{"formula": "an isolated pair of neutral Zr and Os atoms", "case": "lowest electronic state found, relative to the separate atoms", "xc": "scalar-relativistic MP2", "remark": "not checked against measurements; lacks spin-orbit coupling, which matters here; far from CCSD(T), as second order isn't enough", "interaction potential at an internuclear distance of 1.6 Å [eV]": -0.163, "interaction potential at an internuclear distance of 1.8 Å [eV]": -7.697, "interaction potential at an internuclear distance of 2 Å [eV]": -9.322}
{"formula": "a-InGaZnO4 obtained at a quenching rate of 3 K ps⁻¹", "case": "O atom (bonded to 3 Ga at 1.83 to 1.96 Å), melt-quench model no. 7, without defects", "xc": "HSE06 on r²SCAN geometries", "remark": "such values missed their lab check; a learned potential made the glass; the sign means little, as η is near 1", "¹⁷O quadrupolar coupling constant C_Q [MHz]": -3.04}